DFT (r2SCAN) gives BaSrCaFeO6 [F-43m] (remark: without LO-TO splitting) a highest Γ-point phonon frequency of 729 cm⁻¹. DFT (r2SCAN) gives Sr2HfS4 [I4/mmm] a volume of 25.8 A^3/atom. DFT-PBEsol predicts that Ni2AgSn [Cmcm] has a B0 of 152 GPa. rVV10 gives alpha-GeSe [Pnma] (-1% uniaxial strain along [010]) a minimum optical phonon frequency ω_min at the Γ point (imaginary modes negative) of 24.23 cm⁻¹. DFT (LDA) gives MgHg4S5 [R3m] a volume of 24.6 A^3/atom. DFT-PBEsol predicts that ScAgCuAl [F-43m] has a B0 of 113 GPa. DFT-PBEsol gives Ti3RhNi2 [P4/mmm] a heat of formation of -0.49 eV/atom. DFT-PBEsol predicts that Pd2PtSn [P4/mmm] (-1.5% biaxial strain in the (001) plane) (remark: without LO-TO splitting) has a highest Γ-point phonon frequency of 213 cm⁻¹. PET-OMAD-S (machine-learned potential) predicts that Y2CuGe [Amm2] has a B0 of 72 GPa. PET-OMat-S (machine-learned potential) gives ZnO [R3m] (+3% uniaxial strain along [0001]) an E(ε) − E(0) of 5.281 meV atom⁻¹ and a σ_uniaxial (tensile > 0) of 4.761 GPa. DFT (r2SCAN) predicts that InAl2N3 [I-4m2] has a volume of 12.0 A^3/atom. MACE-MPA-0 (machine-learned potential) gives InCoF6 [R-3] a G_Hill of 26.65 GPa, a polycrystalline Young's modulus (Hill) of 55.01 GPa, an elastic stiffness coefficient c11 of 48.22 GPa, an elastic stiffness coefficient c12 of -13.90 GPa, an elastic stiffness coefficient c13 of 13.85 GPa and an elastic stiffness coefficient c33 of 75.83 GPa.